DFT results

formula  system  theory  remark  result
elemental silicon-I  beryllium at an interstitial site (Be_i), charge +1, spin 1/2, about D3d symmetry, nucleus: Si with 4 Si at 2.35 to 2.37 Å, 4.47 Å from the atom with the most spin, mean of 6 alike  DD-PBE0 on HSE06 geometries  the isotropic part lacks core polarization  isotropic ²⁹Si hyperfine coupling a -20.7 MHz; axial ²⁹Si hyperfine coupling b (A∥ = a + 2b) 0.36 MHz
wurtzite aluminium nitride  gallium–zinc complex (Ga_Al–Zn_Al), charge 0, spin 1/2, about Cs symmetry, nucleus: Al with 4 N at 1.89 to 1.90 Å, 2.89 Å from the atom with the most spin  DD-PBE0 on HSE06 geometries  the isotropic part lacks core polarization  isotropic ²⁷Al hyperfine coupling a 6.41 MHz; axial ²⁷Al hyperfine coupling b (A∥ = a + 2b) 0.39 MHz